Simulation summary

Task: estimate the HISS+SOC result for the monoclinic Nb₂O₃(100) surface [C2/c] (d_slab = 8.2 Å) (remark: doubtful).
Answer: electron affinity 4.39 eV

Task: estimate the r2SCAN+rVV10 result for the orthorhombic MnCaOS(100) surface [Cmc2₁] (d_slab = 5.6 Å) (remark: not the ground state).
Answer: electron affinity 2.74 eV

Q: What does GGA-PBEsol give for the cubic AgScFr₂Cl₆(110) surface [Fm3̄m] (d_slab = 7.3 Å)?
A: The electron affinity is 3.33 eV.

Task: estimate the HSE12 result for a (110)-oriented film of Fr₂Se (approximately 15 Å thick, with K on the outermost Fr sites).
Answer: electron affinity 2.03 eV

Q: What does HSE give for the orthorhombic GdSeO₃Cl(010) surface [Pnma] (d_slab = 3.5 Å)?
A: The electron affinity is 1.93 eV.

Q: What does HSE12 give for the (010) surface of Pb3SeTe2 [Pmmn] (9.5 Å film)?
A: The electron affinity is 3.50 eV.

Task: estimate the HISS result for a 2D sheet of monoclinic In₂Te₃ [C2/m] (2-layer).
Answer: electron affinity 3.93 eV

Q: What does r2SCAN+D3(BJ)-ATM give for the tetragonal AuLaO(101) surface [P4/nmm] (d_slab = 14.1 Å)?
A: The electron affinity is 3.43 eV.

Q: What does HISS give for the point defect Zn_In in a sheet of InGeS₃ (1 out of 8) (remark: doubtful: the k-mesh, or the interpolation on it, may be too coarse)?
A: The electron affinity is 6.84 eV.

Task: estimate the rVV10 result for a 2D sheet of trigonal PtLaI [P3̄m1] (1-layer).
Answer: electron affinity 4.13 eV

Task: estimate the HSEsol result for a (100)-oriented film of AlBiO₃ (around 8 Å in thickness, indices relative to the ordered structure's axes, outermost Bi exchanged for Sc).
Answer: electron affinity 2.93 eV

Q: What does r²SCAN give for the monoclinic V₂MgO₆(001) surface [C2/c] (d_slab = 5.4 Å)?
A: The electron affinity is 4.65 eV.

Task: estimate the HSE result for the (100) surface of CsSrBi [P4/nmm] (11.4 Å film).
Answer: electron affinity 2.08 eV

Task: estimate the r²SCAN result for the orthorhombic AuURbTe₃(110) surface [Cmcm] (d_slab = 4.2 Å).
Answer: electron affinity 3.57 eV

Task: estimate the DFT-LDA result for the monoclinic IrSbP(010) surface [P2₁/c] (d_slab = 12.3 Å).
Answer: electron affinity 4.93 eV

Experimentally, TiO2 (phase not stated) has an electron affinity of 4.2 eV (approximate, solar cell photoanode).
Q: What does HSE give for the ramsdellite TiO₂(100) surface (d_slab = 14.1 Å)?
A: The electron affinity is 4.81 eV.

Task: estimate the HSE result for the monoclinic BiSrBS₄(110) surface [C2/m] (d_slab = 11.2 Å).
Answer: electron affinity 3.16 eV

Q: What does SG4 give for the (010) surface of Ba2CaWO6 [C2/m] (11.8 Å film)?
A: The electron affinity is 2.16 eV.

Task: estimate the N12-SX result for the tetragonal CdO(101) surface [I4/mcm] (d_slab = 8.0 Å).
Answer: electron affinity 4.06 eV

Q: What does r2SCAN+rVV10 give for a sheet of Sn4Ge4Se5Te3 [Pm] (2 layers) (remark: doubtful)?
A: The electron affinity is 3.86 eV.

Q: What does MS0 give for the tetragonal ZnBeS₂(110) surface [I4̄2d] (d_slab = 3.6 Å)?
A: The electron affinity is 2.48 eV.

Q: What does r2SCAN+D4 give for the rhombohedral AuBa₂O₂Br(112̄0) surface [R3̄m] (d_slab = 8.6 Å)?
A: The electron affinity is 1.12 eV.

Task: estimate the HSE result for the (110) face of stetindite (CeSiO₄) (d_slab = 9.9 Å).
Answer: electron affinity 5.10 eV

Task: estimate the r2SCAN+rVV10 result for a 2D sheet of rhombohedral MnC₂O₆ [R3̄] (2-layer).
Answer: electron affinity 5.73 eV